Simulation summary

| compound | case | functional | remark | forward activation energy [eV] | reverse reaction barrier [eV] | reaction energy (negative = exothermic) [eV] |
|---|---|---|---|---|---|---|
| a Si dangling bond (backed by two O and one Si) near the interface of SiO2 on Si(001) (model 2) | 0.9 Å into the amorphous SiO2 from interface 1, total charge 0, reaction: Si-H + NH3 → Si-NH2 + H2 | r²SCAN+rVV10 | one path at one site in one model; not checked against measurements | 1.20 | 0.76 | 0.44 |